DFT results

| Compound | Symmetry | Theory | Computed band gap [eV] |
|---|---|---|---|
| rhombohedral HgIn4P4Se | R3m | vdW-DF-C09 | 0.26 |